Formula	Space group	Case	Theory	Remark	Principal ⁹¹Zr hyperfine value (smallest in size) [MHz]	Principal ⁹¹Zr hyperfine value (middle in size) [MHz]	Principal ⁹¹Zr hyperfine value (largest in size) [MHz]
monoclinic ZrO2	P21/c	tantalum–oxygen defect pair (Ta_Zr–O_i), charge 0, spin 1/2, about C1 symmetry, nucleus: Zr with 8 O at 2.08 to 2.36 Å, 2.11 Å from the atom with the most spin	hybrid DFT (HSE06)	this charge is never the stable one; the isotropic part is numerically unsure by about 3 MHz; the isotropic part lacks core polarization	15.7	16.2	17.1
HfZrO4	Pc	carbon–scandium defect pair (C_O–Sc_Hf), polar orthorhombic phase, Hf and Zr in alternate (001) planes, charge +2, spin 1/2, on the O site with 1 Hf and 2 Zr at a mean 2.11 Å, about C1 symmetry, nucleus: Zr with 6 O at 2.02 to 2.35 Å and 1 C at 2.22 Å, 2.22 Å from the atom with the most spin	hybrid DFT (HSE06)	the isotropic part is numerically unsure by about 3 MHz; the isotropic part lacks core polarization	7.98	13.1	-22.6